DFT results

Compound  Case  Theory  Remark  TS bond length of the Mo–Cl bond that is cleaved [Å]  Lower bound on the imaginary frequency of the transition state [cm⁻¹]
unpassivated Rh(111) surface  reaction MoCl4* → MoCl3* + Cl* (further dissociation; following MoCl5 → MoCl4* + Cl*; the grafted Mo is bonded to three Rh of the surface), 0.99 nm² slab cell  r2SCAN+rVV10  r2SCAN+rVV10's magnetism here may be an artefact  3.02  94